First-principles data

crystal  system  method  remark  result
CH3N(CH)CCH2(a) → CH3N(CH)CCH(a) + H(a) on CoAl(110)-Al/Co  -  harmonic transition-state theory on r2SCAN+rVV10//rev-vdW-DF2  the same calculation in rev-vdW-DF2 missed its lab check on barriers; the slab's lower magnetic state isn't used  log10 of the forward rate constant in s⁻¹ (200 °C) 10.9; log10 of the forward rate constant in s⁻¹ (300 °C) 11.3; log10 of the forward rate constant in s⁻¹ (400 °C) 11.6; log10 of the backward rate constant in s⁻¹ (300 °C, per site at unit coverages) 2.7
elementary step Si(CH3)3(OH)* + * → Si(CH3)3* + OH* on Ru(0001)  -  harmonic transition-state theory on optB88-vdW//rev-vdW-DF2  the same calculation in rev-vdW-DF2 missed its lab check on barriers  log10 of the forward rate constant in s⁻¹ (200 °C) 0.0; log10 of the forward rate constant in s⁻¹ (300 °C) 2.1; log10 of the forward rate constant in s⁻¹ (400 °C) 3.5; log10 of the backward rate constant in s⁻¹ (300 °C, per site at unit coverages) 5.2; log10 of the reaction probability per collision from the gas (300 °C) -6.2
the reaction CH3NH2* → CH3NH* + H* on Mo(321)  -  harmonic transition-state theory on r2SCAN+rVV10//rev-vdW-DF2  the same calculation in rev-vdW-DF2 missed its lab check on barriers  log10 of the forward rate constant in s⁻¹ (200 °C) 7.5; log10 of the forward rate constant in s⁻¹ (300 °C) 8.4; log10 of the forward rate constant in s⁻¹ (400 °C) 9.1; log10 of the backward rate constant in s⁻¹ (300 °C, per site at unit coverages) -4.5; log10 of the reaction probability per collision from the gas (300 °C) 0.0
elementary step CH3CHCH* + * → CH3CCH* + H* on θ-CuAl2(001) with Al termination  -  harmonic transition-state theory on RPBE//rev-vdW-DF2  -  log10 of the forward rate constant in s⁻¹ (200 °C) 3.4; log10 of the forward rate constant in s⁻¹ (300 °C) 5.1; log10 of the forward rate constant in s⁻¹ (400 °C) 6.4; log10 of the backward rate constant in s⁻¹ (300 °C, per site at unit coverages) 8.2
dissociation of cyclo[CH(SiCl2)CHCHCHCH]* into cyclo[CH(SiCl)CHCHCHCH]* and Cl* on the Ru/Si-terminated (110) slab of CsCl-type RuSi  -  harmonic transition-state theory on r2SCAN+rVV10//rev-vdW-DF2  the same calculation in rev-vdW-DF2 missed its lab check on barriers  log10 of the forward rate constant in s⁻¹ (200 °C) 5.1; log10 of the forward rate constant in s⁻¹ (300 °C) 6.4; log10 of the forward rate constant in s⁻¹ (400 °C) 7.4; log10 of the backward rate constant in s⁻¹ (300 °C, per site at unit coverages) 8.9
MoNI* dissociation to MoN* and I* on the Mo/N termination of β-Mo2N(001)  -  harmonic transition-state theory on RPBE//rev-vdW-DF2  -  log10 of the forward rate constant in s⁻¹ (200 °C) 8.3; log10 of the forward rate constant in s⁻¹ (300 °C) 9.2; log10 of the forward rate constant in s⁻¹ (400 °C) 9.9; log10 of the backward rate constant in s⁻¹ (300 °C, per site at unit coverages) 13.1
elementary step CH2CCO* + * → CH2C* + CO* on Rh(111)  -  harmonic transition-state theory on r2SCAN+rVV10//rev-vdW-DF2  the same calculation in rev-vdW-DF2 missed its lab check on barriers; the slab's lower magnetic state isn't used  log10 of the forward rate constant in s⁻¹ (200 °C) 12.2; log10 of the forward rate constant in s⁻¹ (300 °C) 12.3; log10 of the forward rate constant in s⁻¹ (400 °C) 12.5; log10 of the backward rate constant in s⁻¹ (300 °C, per site at unit coverages) 0.0; log10 of the reaction probability per collision from the gas (300 °C) 0.0
the reaction CH3CH2CH3* → CH3CH2CH2* + H* on Al/Rh-terminated RhAl(110)  -  harmonic transition-state theory on r2SCAN+rVV10//rev-vdW-DF2  the same calculation in rev-vdW-DF2 missed its lab check on barriers  log10 of the forward rate constant in s⁻¹ (200 °C) 4.7; log10 of the forward rate constant in s⁻¹ (300 °C) 6.0; log10 of the forward rate constant in s⁻¹ (400 °C) 6.9; log10 of the backward rate constant in s⁻¹ (300 °C, per site at unit coverages) 8.0; log10 of the reaction probability per collision from the gas (300 °C) -5.5
MoO2Br2* + Si* → MoO2Br* + SiBr* on Si-terminated tetragonal MoSi2(112)  -  harmonic transition-state theory on r2SCAN+rVV10//rev-vdW-DF2  the same calculation in rev-vdW-DF2 missed its lab check on barriers  log10 of the forward rate constant in s⁻¹ (200 °C, per site at unit coverages) 2.8; log10 of the forward rate constant in s⁻¹ (300 °C, per site at unit coverages) 4.4; log10 of the forward rate constant in s⁻¹ (400 °C, per site at unit coverages) 5.5
N2H4* → 2 NH2* step on Ir(111) bearing an adlayer of 7.8 NH/nm²  1.03 nm² cell  harmonic transition-state theory on r2SCAN+rVV10//rev-vdW-DF2  the same calculation in rev-vdW-DF2 missed its lab check on clean surfaces' barriers; the layer rearranges into a higher form than its reference, and a lower one may exist; the barrier may be too high, as the path starts above the reactants' lowest state  log10 of the forward rate constant in s⁻¹ (200 °C) 6.6; log10 of the forward rate constant in s⁻¹ (300 °C) 7.6; log10 of the forward rate constant in s⁻¹ (400 °C) 8.3
the reaction SiBrCl2* → SiCl2* + Br* on Si-terminated C49-TiSi2(021) (axes a < c < b)  -  harmonic transition-state theory on r2SCAN+rVV10//rev-vdW-DF2  the same calculation in rev-vdW-DF2 missed its lab check on barriers  log10 of the forward rate constant in s⁻¹ (200 °C) 7.9; log10 of the forward rate constant in s⁻¹ (300 °C) 8.8; log10 of the forward rate constant in s⁻¹ (400 °C) 9.4; log10 of the backward rate constant in s⁻¹ (300 °C, per site at unit coverages) 2.0
bond scission of adsorbed SiF2CH3 that gives CH3* and SiF2* on the Si-terminated (110) surface of Mo5Si3  -  harmonic transition-state theory on rev-vdW-DF2  this method missed its lab check on barriers  log10 of the forward rate constant in s⁻¹ (200 °C) 1.1; log10 of the forward rate constant in s⁻¹ (300 °C) 3.1; log10 of the forward rate constant in s⁻¹ (400 °C) 4.5; log10 of the backward rate constant in s⁻¹ (300 °C, per site at unit coverages) 2.8
elementary step CH2OH* + * → CH2* + OH* on Ni(111)  -  harmonic transition-state theory on RPBE//rev-vdW-DF2  -  log10 of the forward rate constant in s⁻¹ (200 °C) 6.8; log10 of the forward rate constant in s⁻¹ (300 °C) 7.9; log10 of the forward rate constant in s⁻¹ (400 °C) 8.7; log10 of the backward rate constant in s⁻¹ (300 °C, per site at unit coverages) 2.4
the reaction SiF2* → SiF* + F* on Ni-terminated δ-Ni2Si(100) (axes b < a < c)  -  harmonic transition-state theory on r2SCAN+rVV10//rev-vdW-DF2  the same calculation in rev-vdW-DF2 missed its lab check on barriers  log10 of the forward rate constant in s⁻¹ (200 °C) 2.4; log10 of the forward rate constant in s⁻¹ (300 °C) 4.2; log10 of the forward rate constant in s⁻¹ (400 °C) 5.4; log10 of the backward rate constant in s⁻¹ (300 °C, per site at unit coverages) 10.3; log10 of the reaction probability per collision from the gas (300 °C) 0.0
surface reaction TiCl4* + AlH3* ⟶ AlH3Cl* + TiCl3* on the Al-terminated Al3Ti(110) slab  -  harmonic transition-state theory on r2SCAN+rVV10//rev-vdW-DF2  the same calculation in rev-vdW-DF2 missed its lab check on barriers  log10 of the forward rate constant in s⁻¹ (200 °C, per site at unit coverages) 5.8; log10 of the forward rate constant in s⁻¹ (300 °C, per site at unit coverages) 7.0; log10 of the forward rate constant in s⁻¹ (400 °C, per site at unit coverages) 7.8
SiH3OC(CH3)(CHC(CH3)(O))(ads) → SiH2OC(CH3)(CHC(CH3)(O))(ads) + H(ads) on Co(0001)  -  harmonic transition-state theory on r2SCAN+rVV10//rev-vdW-DF2  the same calculation in rev-vdW-DF2 missed its lab check on barriers; a lower, chelated state may have been missed; the path may rise further; it probably has a faster way to split; only an estimate, as no saddle converged; further bonds break past the saddle  log10 of the forward rate constant in s⁻¹ (200 °C) 9.2; log10 of the forward rate constant in s⁻¹ (300 °C) 9.6; log10 of the forward rate constant in s⁻¹ (400 °C) 10.0